crystal  symmetry  system  theory  mean isomer shift against CaSnO3 or SnO2 [mm/s]
LuZnSn<sub>2</sub>  P4/nmm  119Sn Mössbauer effect  r2SCAN meta-GGA  2.11
Eu<sub>2</sub>RhIrSn<sub>4</sub>  Amm2  119Sn Mössbauer effect  r2SCAN meta-GGA  1.83